Simulation summary

At the r2SCAN level, monoclinic Y₂WO₄(TeO₃)₂ (No. 15) shows a number of electrons in occupied 5p states per Te atom of 1.9, a centroid of the occupied Te 5p PDOS (E_VBM = 0) of -4.25 eV, a number of electrons in occupied 2p states per O atom of 4.9 and a centroid of the occupied O 2p PDOS (E_VBM = 0) of -2.69 eV.
At the r2SCAN level, AcGaRuO6 (P-31c) shows a number of electrons in occupied 4s states per Ga atom of 0.5, a centroid of the occupied Ga 4s PDOS (E_VBM = 0) of -5.64 eV, a number of electrons in occupied 4p states per Ga atom of 0.7, a centroid of the occupied Ga 4p PDOS (E_VBM = 0) of -4.05 eV, a number of electrons in occupied 6d states per Ac atom of 0.9 and a centroid of the occupied Ac 6d PDOS (E_VBM = 0) of -3.21 eV.
According to r2SCAN+rVV10, orthorhombic yttrium hafnium sulfide Y₂HfS₅ (No. 63) has a number of electrons in occupied 4d states per Y atom of 1.7, a number of electrons in occupied 5d states per Hf atom of 2.5, a number of electrons in occupied 3p states per S atom of 4.7 and a centroid of the occupied S 3p PDOS (E_VBM = 0) of -2.18 eV.
According to r2SCAN, 6H-perovskite Ba₃LuIr₂O₉ has a number of electrons in occupied 5d states per Ir atom of 6.5, an occupied Ir 5d band centre relative to E_F of -4.28 eV, a number of electrons in occupied 2p states per O atom of 5.0 and an occupied O 2p band centre relative to E_F of -3.62 eV.
According to r2SCAN+rVV10, tetragonal CsRb₄CuO₂Se (No. 123) has a number of electrons in occupied 2p states per O atom of 5.3, a centroid of the occupied O 2p PDOS (E_VBM = 0) of -2.25 eV, a number of electrons in occupied 4p states per Se atom of 5.3 and a centroid of the occupied Se 4p PDOS (E_VBM = 0) of -1.50 eV.
At the r2SCAN+U level, tetragonal barium manganese ruthenium oxide Ba₁₀MnRu₄O₂₀ (No. 139) shows a number of electrons in occupied 2p states per O atom of 5.1 and an occupied O 2p band centre relative to E_F of -3.39 eV.
At the r2SCAN level, cubic intermetallic HfPdAgZn (No. 216) shows a number of electrons in occupied 3d states per Zn atom of 10 and an occupied Zn 3d band centre relative to E_F of -7.36 eV.
According to r2SCAN, monoclinic intermetallic Mg₁₇InAl₁₁ (No. 8) has a number of electrons in occupied 5s states per In atom of 1.4, an occupied In 5s band centre relative to E_F of -6.08 eV, a number of electrons in occupied 5p states per In atom of 3.2, an occupied In 5p band centre relative to E_F of -3.26 eV, a number of electrons in occupied 3p states per Al atom of 3.0 and an occupied Al 3p band centre relative to E_F of -3.22 eV.